DFT results

Within GGA-PBEsol, trigonal LiYAl₄ in P-3m1 is found to have a lowest zone-center optical phonon frequency (negative if imaginary) of 121.1 cm⁻¹, a ρph(300 K) in the ab plane of 30.04 uOhm cm, a phonon resistivity ρph parallel to c at T = 300 K of 49.84 uOhm cm, an EPC constant λ of 0.354 and an electron mean free path at 300 K of 6.182 nm.